formula & symmetry & system & method & calculated smallest direct gap [eV] \\
\hline
ordered Sn₀.₂₅Ge₀.₂₅Si₀.₅O₂ & Cmm2 & -3% uniaxial deformation along [100] & HSE06@PBE & 4.183 \\